formula	symmetry	functional	Drude plasma frequency [eV]	RMS Fermi velocity [×10⁵ m/s]	product of resistivity and mean free path [×10⁻¹⁶ Ω m²]	ω_p,min [eV]	highest plasma frequency ω_p in any direction [eV]	resistivity × MFP along the best axis [×10⁻¹⁶ Ω m²]
intermetallic YCu2Al9	I4_1/amd	r2SCAN meta-GGA	4.54	5.52	14.2	3.99	5.47	10.0